DFT results

Crystal	Symmetry	System	Functional	Remark	Result	measured
Sn	P63/mmc	(0001) surface, 22.7 Å film, hydrogen-capped	WC	-	DOS within ~0.2 eV of E<sub>F</sub> 0.028 states/eV per atom	-
Pt<sub>2</sub>NiAgAl<sub>6</sub> (11-20)	P3m1	d<sub>slab</sub> = 4.2 Å	r2SCAN	doubtful	DOS within ~0.2 eV of E<sub>F</sub> 0.429 states/eV per atom	-
RhPt<sub>2</sub>Zn	-	(100)-oriented slab, film thickness ca. 8 Å, Miller indices {110} referred to the underlying tetragonal lattice	HSE06	-	DOS within ~0.2 eV of E<sub>F</sub> 0.445 states/eV per atom; electron spin polarization in an energy window around E<sub>F</sub> -6.49 %; maximum local spin moment 0.702 μB	-
CoCu	R-3m	(10-11) surface, 8.5 Å film	HISS	doubtful: the cells may be in different spin or electronic states, so their differences needn't come from the stated change	DOS within ~0.2 eV of E<sub>F</sub> 0.252 states/eV per atom; electron spin polarization in an energy window around E<sub>F</sub> -14.33 %	-
Zr2Ti3N5	Immm	(010) surface, 4.4 Å film	r2SCAN+SOC	doubtful	DOS within ~0.2 eV of E<sub>F</sub> 0.487 states/eV per atom	-
Ti<sub>5</sub>In<sub>2</sub>Sb (100)	I4/mmm	d<sub>slab</sub> = 8.3 Å	HSE12s	-	DOS within ~0.2 eV of E<sub>F</sub> 0.608 states/eV per atom	-
CaAuCuGe<sub>2</sub> (100)	I-4m2	d<sub>slab</sub> = 4.2 Å	r2SCAN+SOC	doubtful	DOS within ~0.2 eV of E<sub>F</sub> 0.389 states/eV per atom	-
TiF	R-3m	-	r2SCAN+D3(BJ)	-	DOS within ~0.2 eV of E<sub>F</sub> 0.327 states/eV per atom; mean magnitude of the group velocity on the Fermi surface 1.577 10⁵ m/s	-
SrZn<sub>2</sub>Sn<sub>2</sub> (010)	P2<sub>1</sub>/m	d<sub>slab</sub> = 6.8 Å	r2SCAN+SOC	doubtful	DOS within ~0.2 eV of E<sub>F</sub> 0.408 states/eV per atom	-
MgAg<sub>3</sub>Ga<sub>3</sub>	-	(10-11)-oriented slab, ca. 13 Å thick, in the ordered crystal's own setting, outermost Ag sites occupied by Li	HSE06	-	DOS within ~0.2 eV of E<sub>F</sub> 0.242 states/eV per atom	-
FePd<sub>3</sub>	R-3m	-	HSE06	doubtful: the cells may be in different spin or electronic states, so their differences needn't come from the stated change	DOS within ~0.2 eV of E<sub>F</sub> 0.462 states/eV per atom; electron spin polarization in an energy window around E<sub>F</sub> -55.24 %; maximum local spin moment 3.549 μB	FePd3 (Pm-3m): ordered moment = 3 μB (for Fe, atomically ordered, neutron diffraction)
MnFe2Pt8	C2/m	(001) surface, 11.8 Å film	PBEsol	-	DOS within ~0.2 eV of E<sub>F</sub> 0.878 states/eV per atom; electron spin polarization in an energy window around E<sub>F</sub> -5.46 %; maximum local spin moment 3.649 μB	-